Computed values

NiPtCo [Imm2], uniaxial strain ε = +1.5% along [100]
functional: EAM (force field)
energy relative to the unstrained cell: 1.234 meV/atom
uniaxial stress, positive in tension: 2.111 GPa

TiTa3Co8 [P3m1], -0.75% uniaxial strain along [0001]
functional: MACE-MPA-0 (machine-learned potential)
energy relative to the unstrained cell: 0.449 meV/atom
uniaxial stress, positive in tension: -1.507 GPa

Ni3Co [I4/mmm], under uniaxial strain of +3% in the [001] direction, other dimensions fixed
functional: EAM (force field)
energy relative to the unstrained cell: 7.097 meV/atom
uniaxial stress, positive in tension: 6.662 GPa

FeRuBi2O6 [R3], (0001) biaxial strain, ε_∥ = +3%, ε_⊥ = 0
functional: PBE
remark: doubtful
energy relative to the unstrained cell: 23.61 meV/atom
mean in-plane stress, positive in tension: 9.054 GPa

InAg2Mg [Fm-3m], under uniaxial strain of -4.5% in the [111] direction, other dimensions fixed
functional: PET-MAD-S 1.6 (machine-learned potential)
energy relative to the unstrained cell: 19.05 meV/atom
uniaxial stress, positive in tension: -7.901 GPa

Hg3SeTe2 [P3m1], -3.6% uniaxial strain along [0001]
functional: LDA
energy relative to the unstrained cell: 7.386 meV/atom
uniaxial stress, positive in tension: -1.972 GPa

MnCdTe2 [P-3m1], under uniaxial strain of -3% in the [0001] direction, other dimensions fixed
functional: MACE-MPA-0 (machine-learned potential)
energy relative to the unstrained cell: 5.581 meV/atom
uniaxial stress, positive in tension: -2.266 GPa

Hg4Se3S [P-43m], +1.2% (001) biaxial strain
functional: Stillinger-Weber (force field)
energy relative to the unstrained cell: 1.588 meV/atom
mean in-plane stress, positive in tension: 0.768 GPa

InZn2AgSe4 [Pm], (001) biaxial strain, ε_∥ = -3.6%, ε_⊥ = 0
functional: LDA
energy relative to the unstrained cell: 31.42 meV/atom
mean in-plane stress, positive in tension: -6.075 GPa

TiW2HfO8 [Pmmm], (010) biaxial strain, ε_∥ = -2.4%, ε_⊥ = 0
functional: PET-OMat-S (machine-learned potential)
remark: doubtful: it relaxed to a cell whose proportions differ from the given one's by over 8%
energy relative to the unstrained cell: 27.18 meV/atom
mean in-plane stress, positive in tension: -15.99 GPa

Cu3AuMg2 [R-3m], -0.75% (0001) biaxial strain
functional: SevenNet-l3i5 (machine-learned potential)
energy relative to the unstrained cell: 0.729 meV/atom
mean in-plane stress, positive in tension: -1.009 GPa

Sc4TiN4P [Cm], -4.5% biaxial strain in the (100) plane
functional: MACE-MPA-0 (machine-learned potential)
energy relative to the unstrained cell: 56.01 meV/atom
mean in-plane stress, positive in tension: -14.77 GPa

Ga3Ti2Hf3 [P63/mcm], (0001) biaxial strain, ε_∥ = +2.4%, ε_⊥ = 0
functional: r2SCAN
energy relative to the unstrained cell: 20.77 meV/atom
mean in-plane stress, positive in tension: 7.578 GPa

Al2Zn2O5 [P63/mmc], -3% (10-10) biaxial strain
functional: rigid-ion Morse (force field)
energy relative to the unstrained cell: 10.38 meV/atom
mean in-plane stress, positive in tension: -5.443 GPa

MoW2NbSe8 [Pmm2], (010) biaxial strain, ε_∥ = -2.25%, ε_⊥ = 0
functional: PBE+D3(BJ)
energy relative to the unstrained cell: 15.54 meV/atom
mean in-plane stress, positive in tension: -5.625 GPa

In8PAs7 [I-42m], -0.75% (110) biaxial strain
functional: MACE-MPA-0 (machine-learned potential)
energy relative to the unstrained cell: 1.007 meV/atom
mean in-plane stress, positive in tension: -0.737 GPa

Zn4MgO5 [Cm], +0.5% (100) biaxial strain
functional: r2SCAN
energy relative to the unstrained cell: 0.347 meV/atom
mean in-plane stress, positive in tension: 0.980 GPa

GeSiO4 [Cmmm], +2% uniaxial strain along [100]
functional: rigid-ion Morse (force field)
energy relative to the unstrained cell: 3.621 meV/atom
uniaxial stress, positive in tension: 6.364 GPa

Ti2SrCaO6 [Pmm2], -1.5% (001) biaxial strain
functional: rigid-ion Morse (force field)
remark: doubtful: it relaxed to a cell whose proportions differ from the given one's by over 8%
energy relative to the unstrained cell: 4.807 meV/atom
mean in-plane stress, positive in tension: -4.481 GPa

SnTiSr2O6 [I4/m], uniaxial strain ε = +3% along [110]
functional: SevenNet-0 (machine-learned potential)
energy relative to the unstrained cell: 7.190 meV/atom
uniaxial stress, positive in tension: 5.764 GPa

BiSbSe3, two-dimensional (2D) nanosheet, in-plane ε_xx = ε_yy = +4.8%
functional: revPBE
remark: doubtful: it includes the strain energy of another functional's geometry
energy relative to the unstrained cell: -2.346 meV/atom

Sn3SiO8 [R-3], +3% uniaxial strain along [11-20]
functional: rigid-ion Morse (force field)
energy relative to the unstrained cell: 7.310 meV/atom
uniaxial stress, positive in tension: 7.195 GPa

ZnCdO2 [R3m], +0.5% (11-20) biaxial strain
functional: SevenNet-l3i5+D3(BJ) (machine-learned potential)
energy relative to the unstrained cell: 0.357 meV/atom
mean in-plane stress, positive in tension: 0.804 GPa

SiNb2N3 [P-3m1], -2.4% biaxial strain in the (0001) plane
functional: SevenNet-l3i5 (machine-learned potential)
energy relative to the unstrained cell: 21.32 meV/atom
mean in-plane stress, positive in tension: -14.33 GPa